DFT results

At the r2SCAN level, tetragonal TiV₂PtN (space group P4/mmm, no. 123) shows an electrons per atom (filled shells, Ti 3d) of 2.7, a band centre from the Fermi level (filled shells, Ti 3d) of -2.46 eV, an electrons per atom (filled shells, V 3d) of 3.7, a band centre from the Fermi level (filled shells, V 3d) of -1.97 eV, an electrons per atom (filled shells, Pt 5d) of 8.9 and a band centre from the Fermi level (filled shells, Pt 5d) of -3.68 eV.

At the r2SCAN level, rhombohedral LaMg₂Ag₂In₂ (space group R3̄m, no. 166) shows an elastic constant (C11) of 115 GPa, an elastic constant (C12) of 41.3 GPa, an elastic constant (C13) of 32.4 GPa, an elastic constant (C33) of 85.3 GPa, an elastic constant (C44) of 25.2 GPa and an elastic constant (C14) of 20.1 GPa.